Computed values

Compound & Symmetry & Method & Result \\
\hline
rubidium potassium zinc arsenide (Rb2K2ZnAs2) & No. 166 & r2SCAN+rVV10 & effective mass of conduction electrons within the a–b plane 0.28 m_e; electron mass parallel to the c-axis 0.24 m_e \\
barium iron indium oxide (Ba2FeInO5) & No. 36 & r2SCAN+U & me* along b 0.64 m_e; me*[100] 1.0 m_e; electron mass parallel to the c-axis 1.3 m_e \\
strontium gadolinium osmium oxide (Sr2GdOsO6) & No. 14 & DFT-r2SCAN & electron effective mass me* at 2° from the (001) normal 0.56 m_e; me* along b 1.1 m_e; electron effective mass at 2° from the a axis 1.1 m_e \\
rubidium actinium plutonium telluride (Rb2AcPuTe4) & No. 10 & r2SCAN+rVV10 & electron effective mass at 2° from [101] 18 m_e \\
barium silver indium fluoride (BaAgInF6) & No. 149 & DFT-r2SCAN & effective mass of conduction electrons within the a–b plane 0.57 m_e; electron mass parallel to the c-axis 0.66 m_e \\
cesium barium zinc fluoride (CsBa2Zn2F9) & No. 160 & DFT-r2SCAN & effective mass of conduction electrons within the a–b plane 0.49 m_e; electron mass parallel to the c-axis 0.56 m_e \\
Ce2O2Se & No. 164 & DFT-r2SCAN & effective mass of conduction electrons within the a–b plane 4.1 m_e; electron mass parallel to the c-axis 13 m_e \\
MoWSe3S & No. 156 & r2SCAN+rVV10 & effective mass of conduction electrons within the a–b plane 0.41 m_e \\
potassium lithium manganese fluoride (KLiMn2F6) & No. 146 & r2SCAN+U & effective mass of conduction electrons within the a–b plane 0.59 m_e; electron mass parallel to the c-axis 0.56 m_e \\
YBiFe6B8O24 & No. 3 & r2SCAN+U & electron mass parallel to the c-axis 21 m_e \\
SnCuLaSeS2 & No. 63 & DFT-r2SCAN & me*[100] 0.59 m_e; me* along b 1.0 m_e; electron mass parallel to the c-axis 2.2 m_e \\
Cs3AlTe3 & P21/c & r2SCAN+rVV10 & electron effective mass me* at 13° from the (001) normal 0.64 m_e; me* along b 0.77 m_e; electron effective mass at 13° from the a axis 3.4 m_e \\
Li7NpS6 & R3 & DFT-r2SCAN & effective mass of conduction electrons within the a–b plane 4.7 m_e; electron mass parallel to the c-axis 11 m_e \\
strontium manganese nitride (SrMnN2) & No. 14 & DFT-r2SCAN & electron mass parallel to the c-axis 0.88 m_e; me* along b 1.0 m_e \\
lithium thallium cerium sulfide (LiTlCe2S4) & No. 63 & r2SCAN+rVV10 & me*[100] 0.70 m_e; me* along b 1.2 m_e; electron mass parallel to the c-axis 36 m_e \\
magnesium telluride (Mg2Te3) & No. 15 & r2SCAN+rVV10 & me* along b 0.22 m_e; electron effective mass at 3° from [101] 0.25 m_e; electron effective mass at 19° from [10−1] 0.77 m_e \\
CsRuS2O8 & No. 12 & DFT-r2SCAN & electron effective mass at 20° from [10−1] 42 m_e \\
Pb3GeSe4 & No. 160 & r2SCAN+rVV10 & effective mass of conduction electrons within the a–b plane 0.17 m_e; electron mass parallel to the c-axis 0.18 m_e \\
Al2CaSi3O10 & No. 9 & DFT-r2SCAN & CB effective mass me* at 12° from the a* direction 0.52 m_e; electron effective mass at 12° from the c axis 0.55 m_e; me* along b 0.56 m_e \\
lanthanum palladium hydride (LaPd2H3) & No. 9 & DFT-r2SCAN & me* along b 0.49 m_e; electron effective mass at 4° from the a axis 0.59 m_e; electron effective mass me* at 4° from the (001) normal 1.4 m_e \\
La2CdO2Se2 & P42/nmc & DFT-r2SCAN & effective mass of conduction electrons within the a–b plane 0.32 m_e; electron mass parallel to the c-axis 0.50 m_e \\
americium rhenium hydride (AmReH9) & No. 194 & DFT-r2SCAN & effective mass of conduction electrons within the a–b plane 1.0 m_e; electron mass parallel to the c-axis 0.53 m_e \\
cesium cerium scandium sulfide (CsCeScS5) & No. 63 & r2SCAN+rVV10 & me*[100] 7.0 m_e \\
Cs2SeBr2Cl4 & No. 139 & r2SCAN+rVV10 & effective mass of conduction electrons within the a–b plane 0.69 m_e; electron mass parallel to the c-axis 0.38 m_e \\
Cs6GaSb3 & P21/m & r2SCAN+rVV10 & CB effective mass me* at 3° from the a* direction 0.33 m_e; electron effective mass at 3° from the c axis 0.34 m_e; me* along b 1.6 m_e \\
NaNpO5P & No. 15 & DFT-r2SCAN & electron effective mass at 2° from the c axis 1.6 m_e; me* along b 30 m_e; CB effective mass me* at 2° from the a* direction 39 m_e \\
Cu2HfSe3 & P21/m & r2SCAN+rVV10 & me* along b 0.24 m_e; electron effective mass at 2° from the c axis 1.3 m_e; CB effective mass me* at 2° from the a* direction 7.0 m_e \\
YCsGeSe3 & No. 11 & r2SCAN+rVV10 & me* along b 0.16 m_e; electron effective mass at 4° from the a axis 2.2 m_e; electron effective mass me* at 4° from the (001) normal 26 m_e \\
rubidium potassium technetium oxide (Rb2KTcO4) & No. 82 & DFT-r2SCAN & effective mass of conduction electrons within the a–b plane 1.8 m_e; electron mass parallel to the c-axis 3.0 m_e \\
Li2Ag3OsO6 & C2/m & DFT-r2SCAN & electron effective mass me* at 2° from the (001) normal 0.50 m_e; electron effective mass at 2° from the a axis 1.4 m_e; me* along b 2.0 m_e \\
lanthanum gold oxide (La4Au2O9) & No. 60 & DFT-r2SCAN & electron mass parallel to the c-axis 1.7 m_e; me*[100] 3.0 m_e; me* along b 5.2 m_e \\
Rb2PdBr4 & P4/mmm & r2SCAN+rVV10 & effective mass of conduction electrons within the a–b plane 0.62 m_e; electron mass parallel to the c-axis 8.7 m_e \\